Simulation summary

O vacancy in the vicinity of the a-InGa3Zn2O8/a-Al2O3 interface, z = 0.8 Å into a-InGa3Zn2O8 (z = 0 at interface 2), bonding neighbors: 1 Al, 2 Ga
functional: HISS
remark: one site in one model; one charge is only metastable; the glass itself may hold the carrier; a lower structure may be missing; the same calculation in HSE06 missed its lab check
E_t − E_v (+2/0), a-InGa3Zn2O8: 4.48 eV